First-principles data

formula	space group	theory	calculated energy gap [eV]
tetragonal CuNaTe	#129	HSE06 with spin-orbit coupling	1.5